ZnAgCu (space group #156) by DFT-r2SCAN -> density 9.142 g/cm³, mean distance to the nearest neighbour 2.602 Å, lattice constant a 2.771 Å, lattice constant c 6.470 Å, mean distance from the Zn site to its 12 nearest neighbours 2.719 Å
In<sub>3</sub>Al<sub>3</sub>As<sub>2</sub>N<sub>3</sub>Sb (space group #8) by DFT-r2SCAN -> density 5.315 g/cm³, mean distance to the nearest neighbour 2.151 Å, lattice constant a 12.70 Å, lattice constant b 3.727 Å, lattice constant c 10.83 Å, β of the conventional cell 115.7 °
Ag<sub>2</sub>CuSnS<sub>4</sub> (space group #82) by DFT-r2SCAN -> density 4.925 g/cm³, mean distance to the nearest neighbour 2.356 Å, lattice constant a 5.707 Å, lattice constant c 10.89 Å, mean distance from the Sn site to its 4 nearest neighbours 2.431 Å
strontium orthoplumbate (space group #64) by DFT-r2SCAN -> density 6.561 g/cm³, mean distance to the nearest neighbour 2.218 Å, lattice constant a 5.923 Å, lattice constant b 12.45 Å, lattice constant c 6.130 Å, mean distance from the Pb site to its 6 nearest neighbours 2.161 Å